Calculated properties

Crystal; System; Theory; Remark; Result
In-Zn-O in the amorphous phase (In:Zn at. ratio 1:3); "O atom (bonded to 3 In and 1 Zn; 3.58 Å from the defect) at an O vacancy holding two H (charge 0; as two H on metals; the missing O was bonded to 1 In and 3 Zn; nearest metals In at 2.0 Å, Zn at 2.1 Å, Zn at 2.1 Å, Zn at 2.3 Å and In at 3.3 Å)"; HSE06 on r2SCAN geometries; "such values missed their lab check; a learned potential made the glass"; C_Q(¹⁷O) 4.10 MHz
amorphous multicomponent oxide with In, Ga and Zn cations in a mole ratio of 1:3:6; "O atom (bonded to 1 In and 3 Zn; 2.53 Å from the defect) at an O vacancy (charge +2; the missing O was bonded to 1 In and 3 Zn; nearest metals Zn at 2.2 Å, Zn at 2.2 Å, Zn at 2.3 Å, In at 2.4 Å and Zn at 3.0 Å)"; HSE06 on r2SCAN geometries; "such values missed their lab check; a learned potential made the glass; includes a lasting rearrangement of the glass"; C_Q(¹⁷O) -1.63 MHz
Ga-Zn-O in the amorphous phase (Ga:Zn at. ratio 5:1); "O atom (bonded to 3 Ga; 3.03 Å from the defect) at an O vacancy holding one H (charge -1; as H on metal; the missing O was bonded to 3 Ga; nearest metals Ga at 1.5 Å, Ga at 1.5 Å, Ga at 1.8 Å, Ga at 3.3 Å and Ga at 3.5 Å)"; HSE06 on r2SCAN geometries; "such values missed their lab check; a learned potential made the glass; metals trap two of the electrons"; C_Q(¹⁷O) 3.93 MHz
amorphous In-Ga oxide (In:Ga = 1:5); "O atom (bonded to 3 Ga; 3.36 Å from the defect) at an O vacancy (charge 0; the missing O was bonded to 1 In and 2 Ga; nearest metals In at 1.8 Å, Ga at 1.8 Å, Ga at 3.0 Å, Ga at 3.1 Å and Ga at 3.5 Å)"; HSE06 on r2SCAN geometries; "such values missed their lab check; a learned potential made the glass"; C_Q(¹⁷O) 6.09 MHz
In-Ga-O in the amorphous phase (In:Ga at. ratio 1:2); "O atom (bonded to 1 In and 2 Ga; 3.19 Å from the defect) at an O vacancy holding one H (charge -1; as H on metal; the missing O was bonded to 2 Ga; nearest metals Ga at 1.4 Å, Ga at 1.7 Å, Ga at 2.6 Å, In at 2.9 Å and In at 3.5 Å)"; HSE06 on r2SCAN geometries; "such values missed their lab check; a learned potential made the glass; metals trap two of the electrons, and in HSE06 such forms are almost never as stable as charge +1"; C_Q(¹⁷O) 5.42 MHz
In-Zn-O in the amorphous phase (In:Zn at. ratio 5:1); "O atom (bonded to 3 In; 2.92 Å from the defect) at an O vacancy holding one H (charge +1; as H on metal; the missing O was bonded to 2 In and 2 Zn; nearest metals Zn at 1.9 Å, In at 2.2 Å, In at 2.3 Å, Zn at 2.7 Å and In at 3.8 Å)"; LAK on r2SCAN geometries; "such values missed their lab check; a learned potential made the glass"; C_Q(¹⁷O) 4.02 MHz
amorphous multicomponent oxide with In, Ga and Zn cations in a mole ratio of 1:2:1; "O atom (bonded to 2 Ga and 1 Zn; 2.69 Å from the defect) at an O vacancy holding one H (charge +1; as H on metal; the missing O was bonded to 1 In and 2 Ga; nearest metals Ga at 1.6 Å, Ga at 2.8 Å, In at 2.8 Å, In at 2.9 Å and Zn at 3.2 Å)"; HSE06 on r2SCAN geometries; "such values missed their lab check; a learned potential made the glass"; C_Q(¹⁷O) 5.55 MHz
amorphous In-Ga-Zn oxide (In:Ga:Zn = 2:1:2); "O atom (of a hydroxyl; neighbours Zn at 2.04 Å (which has 5 O), Zn at 2.08 Å (4 O), In at 2.26 Å (5 O); H at 0.989 Å; 0.99 Å from the defect) at interstitial H (charge -1; as a hydroxyl; nearest metals Zn at 2.4 Å, Zn at 2.5 Å, In at 2.7 Å, In at 2.9 Å and In at 3.0 Å)"; r²SCAN; "such values missed their lab check; a learned potential made the glass; it may ionize in a larger cell; metals trap two of the electrons, and in HSE06 such forms are almost never as stable as charge +1; includes a lasting rearrangement of the glass"; "C_Q(¹⁷O) -4.06 MHz; asymmetry ηQ of the quadrupole coupling tensor 0.44"
In-Zn-O in the amorphous phase (In:Zn at. ratio 1:5); O atom (bonded to 4 Zn at 1.93 to 2.04 Å), melt-quench model no. 5, without defects; HSE06 on r2SCAN geometries; "such values missed their lab check; a learned potential made the glass; the sign means little, as η is near 1"; C_Q(¹⁷O) -2.67 MHz
Ga-Zn-O in the amorphous phase (Ga:Zn at. ratio 2:1); "O atom (bonded to 2 Ga and 2 Zn; 3.40 Å from the defect) at interstitial H (charge +1; as a hydroxyl; nearest metals Zn at 2.4 Å, Ga at 2.4 Å, Ga at 2.5 Å, Zn at 2.6 Å and Ga at 2.7 Å)"; r²SCAN; "such values missed their lab check; a learned potential made the glass"; "C_Q(¹⁷O) -2.62 MHz; asymmetry ηQ of the quadrupole coupling tensor 0.86"
Ga-Zn-O in the amorphous phase (Ga:Zn at. ratio 1:2); "O atom (bonded to 4 Zn; 3.73 Å from the defect) at interstitial H (charge +1; as a hydroxyl; nearest metals Zn at 2.3 Å, Zn at 2.5 Å, Ga at 2.6 Å, Zn at 2.8 Å and Zn at 2.9 Å)"; HSE06 on r2SCAN geometries; "such values missed their lab check; a learned potential made the glass"; C_Q(¹⁷O) -1.27 MHz
In-Zn-O in the amorphous phase (In:Zn at. ratio 2:1); "O atom (bonded to 2 In and 2 Zn; 2.19 Å from the defect) at interstitial H (charge -1; as a hydroxyl; nearest metals Zn at 2.5 Å, Zn at 2.6 Å, Zn at 2.6 Å, In at 2.7 Å and In at 2.8 Å)"; r²SCAN; "such values missed their lab check; a learned potential made the glass; it may ionize in a larger cell; metals trap two of the electrons, and in HSE06 such forms are almost never as stable as charge +1; the sign means little, as η is near 1"; "C_Q(¹⁷O) -3.02 MHz; asymmetry ηQ of the quadrupole coupling tensor 0.92"
amorphous multicomponent oxide with In, Ga and Zn cations in a mole ratio of 5:1:6; "O atom (neighbours Zn at 2.02 Å (which has 4 O), Ga at 2.07 Å (5 O), Zn at 2.10 Å (4 O), In at 2.21 Å (5 O); 3.83 Å from the defect) at an O vacancy (charge +2; the missing O was bonded to 4 Zn; nearest metals Zn at 2.0 Å, Zn at 2.1 Å, Zn at 2.1 Å, Zn at 2.3 Å and Ga at 3.3 Å)"; LAK on r2SCAN geometries; "such values missed their lab check; a learned potential made the glass"; "C_Q(¹⁷O) -2.86 MHz; asymmetry ηQ of the quadrupole coupling tensor 0.66"
amorphous In-Ga-Zn oxide (In:Ga:Zn = 1:1:4); O atom (bonded to 2 In and 2 Zn at 1.97 to 2.25 Å), defect-free, quenched sample 6; r²SCAN; "such values missed their lab check; a learned potential made the glass"; "C_Q(¹⁷O) -2.42 MHz; asymmetry ηQ of the quadrupole coupling tensor 0.86"
amorphous In-Ga-Zn oxide (In:Ga:Zn = 1:4:1); "O atom (bonded to 1 In, 1 Ga and 1 Zn; 2.95 Å from the defect) at interstitial H (charge -1; as H on metal; nearest metals In at 1.9 Å, In at 2.1 Å, Ga at 2.8 Å, In at 3.0 Å and Ga at 3.0 Å)"; r²SCAN; "such values missed their lab check; a learned potential made the glass; usually not the lowest form at this charge"; "C_Q(¹⁷O) 5.66 MHz; asymmetry ηQ of the quadrupole coupling tensor 0.34"
amorphous multicomponent oxide with In, Ga and Zn cations in a mole ratio of 3:2:1; "O atom (bonded to 2 In and 1 Ga; to 2 In and 2 Ga without the defect; 2.98 Å from the defect) at an O vacancy holding one H (charge +1; as H on metal; the missing O was bonded to 1 In, 1 Ga and 2 Zn; nearest metals Ga at 1.9 Å, Zn at 2.3 Å, In at 2.5 Å, Zn at 2.6 Å and Ga at 3.2 Å)"; r²SCAN; "such values missed their lab check; a learned potential made the glass; includes a lasting rearrangement of the glass"; "C_Q(¹⁷O) 5.16 MHz; asymmetry ηQ of the quadrupole coupling tensor 0.84"
In-Ga-O in the amorphous phase (In:Ga at. ratio 2:1); "O atom (bonded to 3 In and 1 Ga; 3.56 Å from the defect) at an O vacancy (charge 0; the missing O was bonded to 4 In; nearest metals In at 1.8 Å, In at 2.1 Å, In at 2.3 Å, In at 2.7 Å and Ga at 3.7 Å)"; LAK on r2SCAN geometries; "such values missed their lab check; a learned potential made the glass"; C_Q(¹⁷O) -2.42 MHz
In-Zn-O in the amorphous phase (In:Zn at. ratio 1:2); "O atom (bonded to 2 In and 2 Zn; 2.74 Å from the defect) at an O vacancy holding two H (charge 0; as two H on metals; the missing O was bonded to 2 In and 1 Zn; nearest metals Zn at 1.8 Å, In at 1.9 Å, In at 2.4 Å, In at 3.1 Å and Zn at 3.6 Å)"; LAK on r2SCAN geometries; "such values missed their lab check; a learned potential made the glass"; C_Q(¹⁷O) -2.76 MHz
amorphous InGaZnO4 of low density (4.75 g/cm³); "O atom (bonded to 1 In and 2 Ga; 2.58 Å from the defect) at an O vacancy holding two H (charge 0; as two H on metals; the missing O was bonded to 2 In, 1 Ga and 1 Zn; nearest metals In at 2.0 Å, Ga at 2.3 Å, Zn at 2.6 Å, In at 2.6 Å and Zn at 3.5 Å)"; r²SCAN; "such values missed their lab check; a learned potential made the glass; includes a lasting rearrangement of the glass"; "C_Q(¹⁷O) -5.55 MHz; asymmetry ηQ of the quadrupole coupling tensor 0.74"
am-Ga2O3; O atom (bonded to 3 Ga at 1.84 to 1.96 Å), melt-quench model no. 5, without defects; HSE06 on r2SCAN geometries; "such values missed their lab check; a learned potential made the glass"; C_Q(¹⁷O) 6.22 MHz
In-Ga-O in the amorphous phase (In:Ga at. ratio 3:1); "O atom (bonded to 2 In and 1 Ga; to 3 In and 1 Ga without the defect; 2.85 Å from the defect) at an O vacancy holding one H (charge +1; as H on metal; the missing O was bonded to 3 In and 1 Ga; nearest metals Ga at 1.8 Å, In at 2.2 Å, In at 2.3 Å, In at 2.8 Å and Ga at 3.4 Å)"; r²SCAN; "such values missed their lab check; a learned potential made the glass"; "C_Q(¹⁷O) 3.90 MHz; asymmetry ηQ of the quadrupole coupling tensor 0.46"
amorphous multicomponent oxide with In, Ga and Zn cations in a mole ratio of 4:1:1; O atom (bonded to 3 In and 1 Zn at 2.08 to 2.43 Å), melt-quench model no. 7, without defects; r²SCAN; "such values missed their lab check; a learned potential made the glass"; "C_Q(¹⁷O) -3.97 MHz; asymmetry ηQ of the quadrupole coupling tensor 0.71"
amorphous multicomponent oxide with In, Ga and Zn cations in a mole ratio of 2:1:3; "O atom (bonded to 1 In and 3 Zn; 2.68 Å from the defect) at an O vacancy with one H 2.2 Å away (charge -1; as H on metal; the missing O was bonded to 1 Ga and 2 Zn; the metals nearest to the vacant site are In at 1.6 Å, In at 1.8 Å, Ga at 2.5 Å, Zn at 2.6 Å and Zn at 3.2 Å)"; r²SCAN; "such values missed their lab check; a learned potential made the glass; the structure isn't a minimum in HSE06; metals trap two of the electrons, and in HSE06 such forms are almost never as stable as charge +1; includes a lasting rearrangement of the glass; the sign means little, as η is near 1"; "C_Q(¹⁷O) 2.07 MHz; asymmetry ηQ of the quadrupole coupling tensor 0.92"
amorphous multicomponent oxide with In, Ga and Zn cations in a mole ratio of 3:1:1; "O atom (neighbours Ga at 1.86 Å (which has 4 O), Ga at 2.09 Å (4 O), In at 2.17 Å (6 O), In at 2.33 Å (6 O); 2.36 Å from the defect) at an O vacancy (charge 0; the missing O was bonded to 1 In and 2 Ga; nearest metals In at 1.5 Å, Ga at 1.6 Å, Ga at 2.4 Å, Zn at 2.7 Å and In at 3.4 Å)"; LAK on r2SCAN geometries; "such values missed their lab check; a learned potential made the glass"; "C_Q(¹⁷O) -2.09 MHz; asymmetry ηQ of the quadrupole coupling tensor 0.50"
In-Ga-O in the amorphous phase (In:Ga at. ratio 1:1); "O atom (bonded to 4 In; to 3 In without the defect; 3.73 Å from the defect) at interstitial H (charge -1; as a hydroxyl; nearest metals Ga at 2.4 Å, In at 2.5 Å, In at 2.6 Å, Ga at 2.6 Å and Ga at 2.8 Å)"; HSE06 on r2SCAN geometries; "such values missed their lab check; a learned potential made the glass; it may ionize in a larger cell; metals trap two of the electrons, and in HSE06 such forms are almost never as stable as charge +1; includes a lasting rearrangement of the glass"; C_Q(¹⁷O) -3.57 MHz
amorphous multicomponent oxide with In, Ga and Zn cations in a mole ratio of 2:3:1; O atom (bonded to 1 Ga and 2 Zn at 1.79 to 2.01 Å), melt-quench model no. 8, without defects; HSE06 on r2SCAN geometries; "such values missed their lab check; a learned potential made the glass"; C_Q(¹⁷O) 5.08 MHz
Ga-Zn-O in the amorphous phase (Ga:Zn at. ratio 1:1); "O atom (bonded to 3 Ga; 3.33 Å from the defect) at interstitial H (charge -1; as a hydroxyl; nearest metals Zn at 2.2 Å, Zn at 2.4 Å, Ga at 2.5 Å, Ga at 3.0 Å and Ga at 3.0 Å)"; r²SCAN; "such values missed their lab check; a learned potential made the glass; metals trap two of the electrons; includes a lasting rearrangement of the glass"; "C_Q(¹⁷O) 5.48 MHz; asymmetry ηQ of the quadrupole coupling tensor 0.39"
Ga-Zn-O in the amorphous phase (Ga:Zn at. ratio 1:5); "O atom (bonded to 1 Ga and 2 Zn; 1.89 Å from the defect) at interstitial H (charge +1; as a hydroxyl; nearest metals Zn at 2.4 Å, Zn at 2.6 Å, Zn at 3.1 Å, Ga at 3.1 Å and Zn at 3.1 Å)"; LAK on r2SCAN geometries; "such values missed their lab check; a learned potential made the glass"; C_Q(¹⁷O) 3.14 MHz
am-In2O3; "O atom (bonded to 4 In; 3.65 Å from the defect) (the lower in coupling of 2 such) at interstitial H (charge -1; as a hydroxyl; nearest metals In at 2.5 Å, In at 2.6 Å, In at 2.6 Å, In at 2.7 Å and In at 3.0 Å)"; r²SCAN; "such values missed their lab check; a learned potential made the glass; it may ionize in a larger cell; metals trap two of the electrons, and in HSE06 such forms are almost never as stable as charge +1; includes a lasting rearrangement of the glass"; "C_Q(¹⁷O) -3.46 MHz; asymmetry ηQ of the quadrupole coupling tensor 0.68"